## cubic silicon in Fd-3m, No. 227, Hf_i at the core of the undissociated 60° dislocation, Burgers vector 1/2⟨110⟩, line along ⟨110⟩, glide plane (111), core structure: glide set, with a 5/7 ring and its core atoms paired along the line, one defect per 15.4 Å of line
r2SCAN results
remark: not checked against measurements
transition level above the bulk valence band (+1/0, in the bulk): 0.63 eV
transition level above the bulk valence band (0/-1, in the bulk): 0.72 eV

## Ti diffusion along the Σ7 (21-30)[0001] symmetric tilt grain boundary in hcp Ru
RPBE results
remark: the same calculation in r2SCAN missed its lab check
segregation energy from its most stable site in bulk Ru (negative if bound): -0.94 eV

## F-terminated monoclinic HfO2(001) (7.6 bridging F/nm²), Cl atom (in ClF2; bonded to 2 F, and to O of the surface) of reacted ClF3 (split into ClF2 (on O) and F (on Hf)), adsorbed at a surface density of 0.95 × 10¹⁴ per cm²
PBEsol ΔSCF on r2SCAN+rVV10 geometries results
remark: not checked against measurements; one of several forms of this termination; the surface is metastable, as it has a lower form; other products may be lower; less sure, as electrons probably drifted into a level that the hole pulls down
core-level Cl 2p3/2 binding-energy shift (relative to Cl bonded to 3 F in gaseous ClF3): -2.66 eV

## W atom inserted into amorphous Si3N4, q = +4, midgap Fermi level, mean over the most stable site in each supercell
r2SCAN results
remark: not checked against measurements; a learned potential made the glass; the guest binds to a flaw of the glass in some cells; the glass settled further in some cells
solution energy (against bulk W): 6.85 eV
solution energy (against a free W atom): -1.08 eV